Computed values

r²SCAN+rVV10 gives monoclinic Ag3SbSe2S2 (No. 5) a theoretical least direct gap of 0.52 eV.
HSE06 gives ZnZr2N2Se2 (R3m) a theoretical band gap of 1.2 eV.
G0W0 with spin-orbit coupling gives rhombohedral Ca6Zn2As2Se5 (No. 166) a theoretical band gap of 1.8 eV.
r²SCAN gives tetragonal ScZr2As3 (No. 129) a theoretical band gap of 0.0 eV.
PBEsol gives orthorhombic ThNb2C3 (No. 71) a density of 9.17 g/cm³, an energy above competing phases of 17 meV/atom and a states at Fermi level of 0.28 per eV per atom.
DD-RSH-CAM with spin-orbit coupling predicts that triclinic Ag4Hg3Sn2Se9 (No. 1) has a theoretical excess of the least direct gap over the band gap by DD-RSH-CAM of 0.00 eV.
r²SCAN gives the (001) face of tetragonal AcTaO4 (No. 88) an ionization energy of 6.8 eV.
r²SCAN, against HSE06's band edges gives a N-for-O substitution in thorite (thorium(IV) silicate) a defect's donor level, below the conduction-band bottom of 5.39 eV, a defect's acceptor level, above the valence-band top of 2.51 eV and a depth of N's deepest level of 2.51 eV.
RPBE predicts that the (112) face of tetragonal PrNiRhAs2 (No. 129) has an adsorption energy of H by RPBE of -0.40 eV, an adsorption energy of OH by RPBE of -0.45 eV and an adsorption energy of H less that of OH by RPBE of 0.05 eV.
r²SCAN gives the (211) face of cubic NaBa12Ag6 (No. 204) a surface energy of 0.4 J/m2.
r²SCAN+U+rVV10 predicts that trigonal Fe4Ge(BO3)4(SO4)2 (No. 147) has a largest atomic moment of 3.94 μB, a magnetisation of 0.00 T and a lead of parallel spins over the best other order of -60 meV per magnetic atom.
PBEsol+U+V gives orthorhombic Al2WO6 (No. 60) (element: W) a mean U by linear response of 3.91 eV, a mean V to the ligands by linear response of 0.91 eV and a d share of the valence-band top by PBEsol+U+V of 1 %.
r²SCAN gives the (10-1) face of monoclinic ZrP2 (zirconium diphosphide) (No. 12) a work function of 4.8 eV.
HSE06+D3 predicts that tetragonal ordered Ga0.5Al0.5P (No. 122) has a net magnetic moment of 0.0 μB/atom.
r²SCAN gives rhombohedral Ho6Ni13Ga3C (No. 166) (no spin) a formation energy of -0.5 eV/atom.
r²SCAN predicts that tetragonal Hf5H4S2 (No. 139) has a volume of 13 Å³/atom.